Simulation summary

formula	space group	case	method	remark	result
Sn6Ge3Si5	Cm	Al substituting for Sn (site 3 of 6), 1 in 18	hybrid DFT (HSE06)	-	computed gap between filled and empty levels 0.000 eV
CdZnO2	Pna21	Cd-site Ga, 1/8 substitution	DFT-PBEsol	-	computed gap between filled and empty levels 0.000 eV
In3Ga5As7Sb	P1	-	hybrid DFT (HSE06)	-	computed gap between filled and empty levels 0.198 eV
SnGe5	P63mc	Ge-site P (site 4 of 5), 1/40 substitution	r²SCAN+rVV10	doubtful: the moment doesn't fit the electron count, so bands are partly filled on this k-mesh	computed gap between filled and empty levels 0.000 eV
Hg7Se3Te4	Cm	-	hybrid DFT (HSE06)	-	computed gap between filled and empty levels 0.041 eV
Mg2AgAlS4	I-42m	Mg-site Cu, 1/10 substitution	DD-RSH-CAM	-	computed gap between filled and empty levels 4.183 eV; net spin moment of the cell 1 μB; largest spin moment on one atom 0.882 μB
In2GaAsSb2	P-4m2	neutral In-on-As antisite, 24 atoms/cell	DFT (r2SCAN)	-	computed gap between filled and empty levels 0.000 eV
stannite Cu2ZnGeSe4	I-42m	Na substituting for Cu, 1 in 8	r²SCAN0	-	computed gap between filled and empty levels 1.904 eV
Al8AsSb7	P3m1	Al-site Ge (site 6 of 8), 1/32 substitution	DFT (r2SCAN)	doubtful: the moment doesn't fit the electron count, so bands are partly filled on this k-mesh	computed gap between filled and empty levels 0.000 eV
WAlO4	C2/m	W-site Au, 1/6 substitution	DD-PBE0	-	computed gap between filled and empty levels 1.937 eV; net spin moment of the cell 1 μB; largest spin moment on one atom 0.502 μB
Cu2CrGaO4	C2/m	Cu-site Ni, 1/8 substitution	hybrid DFT (HSE06)	-	computed gap between filled and empty levels 1.878 eV; net spin moment of the cell 1 μB; largest spin moment on one atom 2.608 μB
K3ReC4N4O2	P-1	neutral N-on-C antisite (site 1 of 2), 28 atoms/cell	DD-r²SCANH	-	computed gap between filled and empty levels 4.033 eV; net spin moment of the cell 1 μB
CaTi2O4-type magnesium aluminate	-	O-site C (next to 3 Al), x_C = 4.17%	DFT-PBEsol	-	computed gap between filled and empty levels 0.644 eV
KNaEuNbO5	P4/nmm	-	PBE0	-	computed gap between filled and empty levels 4.384 eV; largest spin moment on one atom 6.003 μB
MgCd3S3Te	Cm	Bi substituting for Te (next to 3 Cd and 1 Mg), 1 in 4	hybrid DFT (HSE06)	doubtful: a missing or small moment may come from starting with too little spin, or none	computed gap between filled and empty levels 0.000 eV; net spin moment of the cell 0.000 μB; largest spin moment on one atom 0.000 μB
Si6Ge5Sn	Pm	Al substituting for Si (site 4 of 6), 1 in 24	hybrid DFT (HSE06)	-	computed gap between filled and empty levels 0.000 eV
TiSn2PtSe8	P3m1	neutral O in an interstitial position, 36 atoms/cell	DFT (LDA)	-	computed gap between filled and empty levels 0.000 eV
orthorhombic zinc silicon nitride	-	Zn-site Ta, 1/8 substitution	RS-DDH	-	computed gap between filled and empty levels 1.018 eV
Ru2Ge3	P-4c2	Mg substituting for Ru (site 1 of 3), 1 in 16	hybrid DFT (HSE06)	-	computed gap between filled and empty levels 0.059 eV
Cd5HgSe3Te3	P3m1	Se-site P (site 1 of 3), 1/9 substitution	DFT-PBEsol	-	computed gap between filled and empty levels 0.000 eV
In4Ga3PAs6	P1	neutral As self-interstitial, 28 atoms/cell	MS0	-	computed gap between filled and empty levels 0.000 eV
silver dimolybdate	P-1	Ag-site Hg (5-fold site), 1/8 substitution	DFT (LDA)	-	computed gap between filled and empty levels 0.000 eV
cadmium indate	I41/amd	In-site Li, 1/8 substitution	DD-RSH-CAM	-	computed gap between filled and empty levels 0.000 eV; net spin moment of the cell 2 μB; largest spin moment on one atom 0.572 μB
Te2Br	Pnma	Sb substituting for Te (site 1 of 4), 1 in 32	rVV10	-	computed gap between filled and empty levels 0.000 eV